{"compound": "carbon on Si sites in the tetragonal MoSi2(110) / N-terminated WC-type TaN(0001) coincidence interface", "system": "area per solute 0.71 nm², supercell with 4:9 surface cells, rotation angle 0.1°, in-plane strains in TaN of 2.8% and 2.5%", "method": "r2SCAN", "remark": "not checked against measurements; an idealized interface, with no sites tried inside the TaN; the fracture surfaces are metastable; the host has moments that may be an artifact", "free-surface segregation energy E_seg^FS (solute on the TaN fracture surface, referenced to a substitutional site in bulk MoSi2, negative if bound) [eV]": -0.53}
{"compound": "Ru replacing Mo at the coincidence interface between tetragonal MoSi2 (110) and β-phase Si3N4 (0001)", "system": "area per solute 0.53 nm², supercell with 3:1 surface cells, rotation angle 29.9°, in-plane strains in Si3N4 of 3.1% and 2.8%", "method": "r2SCAN", "remark": "not checked against measurements; an idealized interface, with no sites tried inside the Si3N4; the fracture surfaces are metastable; includes a transfer of charge that parted faces wouldn't have", "free-surface segregation energy E_seg^FS (solute on the Si3N4 fracture surface, referenced to a substitutional site in bulk MoSi2, negative if bound) [eV]": 2.66}
{"compound": "C substituted for Si at the coincidence interface of tetragonal MoSi2(110) and the Si-terminated 3C-SiC(111) surface", "system": "area per solute 0.71 nm², supercell with 4:9 surface cells, rotation angle 0.1°, in-plane strains in SiC of -2% and -2.3%", "method": "r2SCAN", "remark": "not checked against measurements; an idealized interface, with no sites tried inside the SiC; a lower, rearranged form isn't counted; includes a transfer of charge that parted faces wouldn't have", "free-surface segregation energy E_seg^FS (solute on the SiC fracture surface, referenced to a substitutional site in bulk MoSi2, negative if bound) [eV]": -2.37}